Compound & System & Functional & Remark & Result \\
\hline
gaseous Mg(NiPr2) & name: (diisopropylamido)magnesium & ωB97M-V//ωB97X-D3(BJ) & not checked against measurements & ionization energy (adiabatic, cation rearranged) 6.34 eV \\
gaseous NbO(OH)(OiPr) & name: hydroxo(isopropoxo)oxoniobium & ωB97M-V//ωB97X-D3(BJ) & not checked against measurements & adiabatic IE 7.25 eV \\